Simulation summary

According to DFT-r2SCAN, Y₄Sc₇ZrO₁₆ (space group Pm) has a formation energy per atom of -3.59 eV/atom. According to DFT-HSE06, potassium pentavanadate (space group P31m) has a calculated lowest direct bandgap of 3.61 eV. According to DFT-r2SCAN, Li₃Ag₂F₄(011̄2) (space group P3̄m1) has a work function φ of 4.91 eV. At the r2SCAN+U level, LiYVWO6 (space group P21) shows a magnetization M of 0.00 Bohr magnetons per atom. According to an optimally tuned hybrid (PBE-based, with a spin-orbit correction), ordered In₀.₅Al₀.₅F₂ (space group Pmc2₁) has a calculated difference between the minimum direct gap and the fundamental gap with the optimally tuned hybrid functional of 0.67 eV. According to DFT-r2SCAN, ZrSnTe₃ (space group Fddd) (temperature: 300) has a κph ∥ c (300 K, BTE, r2SCAN) of 0.93 W/(m·K). According to HSEsol, of the electrons alone, at long wavelengths, Ge₁₁Si₃Se₂₀S₈ (space group P222) has a RI of 1.907 and a double refraction of 0.526. At the DFT-HSE06 level, SrGe₂Br₆ (space group Pa3̄) shows a formation energy per atom of -1.13 eV/atom. At the DFT-r2SCAN level, BeMoTe (space group Cmcm) shows a mean atomic volume of 17.7 Å³ per atom. According to r2SCAN+U, KYO₂ (space group R3̄m) has a mean atomic volume of 16.0 Å³ per atom. According to DFT-r2SCAN, ordered BeSn₀.₅Ge₀.₅P₂ (space group I4̄) has a shear elastic modulus of 62 GPa and an E-modulus of 149 GPa. At the DFT-r2SCAN level, AgMn₄O₈ (space group P2/m) shows a mean atomic volume of 10.5 Å³ per atom. According to HSE06+D3, Li2SrGeTe4 (space group I-42m) has a calculated lowest direct bandgap of 0.59 eV and a density of 5.04 g/cc. At the DFT-r2SCAN level, NiOsTe₄ (space group P2₁/c) shows a maximum local moment m_max of 0.98 μ_B, a saturation magnetization of 0.00 T, a modulus of the electron spin polarization P(EF) of 0.00 % and a ferromagnetic stabilization energy relative to the lowest competing magnetic order of -67.7 meV per magnetic atom. According to DFT-HSE06, KNa₂P₉ (space group P1) has a mean atomic volume of 26.4 Å³ per atom. At the DFT-r2SCAN level, ZrB (space group R-3m) shows a magnetization M of 0.00 Bohr magnetons per atom. At the DFT-r2SCAN level, SnGe₂O₆(1 0 1) (space group P4₂/mnm) shows an ionization energy of 8.20 eV. At the r2SCANh level, SrSc₄O₆ (space group Cmcm) shows a magnetization M of 0.00 Bohr magnetons per atom. At the r2SCAN+rVV10 level, Ca2ZrNbO6 (space group P21/c) shows a formation energy per atom of -3.36 eV/atom. At the ensemble Monte Carlo (on r2SCAN's valleys corrected by HSE06) level, Be5ZnAs2Se3 (space group Imm2) (bands: hse06, direction: fastest, kelvin: 300, field: 100, length: 50) shows an electron vd (100 kV/cm) of 1.67 10⁷ cm/s, a mean electron energy ⟨E⟩ (F = 100 kV/cm) of 0.109 eV, an average electron transit velocity for the first 50 nm traveled in a 100 kV/cm field of 1.62 10⁷ cm/s and an electron drift mobility in the field direction from Monte Carlo simulation of 360 cm²/Vs. According to DFT-r2SCAN, ZrSnO4 (space group Pmmm) has a density of 6.06 g/cc, a decomposition energy (negative if stable) of 40 meV per atom and an atomization energy per atom of 6.15 eV/atom. At the DFT-r2SCAN level, GdAsO (space group Imm2) shows a mean atomic volume of 19.1 Å³ per atom. At the r2SCAN+rVV10 level, AgZnPS₄ (space group I4̄) shows a density of 3.63 g/cc, a decomposition energy (negative if stable) of 12 meV per atom and an atomization energy per atom of 3.42 eV/atom. Measurements on AgZnPS4 (orthorhombic, Pna21) find a density of 3.829 g/cm³ (calculated from X-ray cell). According to r2SCAN+U with independent particles and r2SCAN+U's gap, at long wavelengths, copper(II) oxide (space group P2₁/c) has a Δn(ω→0) in the IPA of 0.550 and an independent-particle refractive index in the long-wavelength limit of 2.79. As measured, CuO (tenorite, C2/c) has a size of the birefringence of 0.54 (single crystal) and a refractive index of 2.63 (at 589 nm). At the DFT-r2SCAN level, CuGaGeSiAs₂P₂(0 1 1̄) (space group P1) (remark: may be polar) shows a γ_surf of 0.93 J/m². At the DFT-r2SCAN level, V₆PtZn (space group Pm3̄) shows a calculated E_gap of 0.00 eV. According to r2SCAN+U, NaCu₃Ti₂O₆ (space group C2/m) has a bulk modulus B0 of 128 GPa. At the DFT-r2SCAN level, SrCu₉Ge₄ (space group I4/mcm) shows a shear elastic modulus of 60 GPa and an E-modulus of 153 GPa. According to r2SCAN+U, Mn₂Ga₃CrO₈ (space group R3̄m) has a bulk modulus B0 of 185 GPa. According to r2SCAN+rVV10, TlSb₂I₃(2 0 1̄) (space group C2/m) has a γ_surf of 0.18 J/m². According to r2SCAN, from the optical spectrum, In₂Ga₃O₇ (space group R3̄m) has an intraband plasma frequency of 2.98 eV. According to DFT-r2SCAN, shandite-type Co₃InSnS₂ has a largest eigenvalue of κ_lat (r2SCAN, phonon BTE, T = 300 K) of 6.59 W/(m·K).